Computed values

tetragonal Co2NiIn3 (space group P4/mmm); PET-OMat-S (machine-learned potential); lowest optical phonon at the zone centre (negative if imaginary) 82.29 cm⁻¹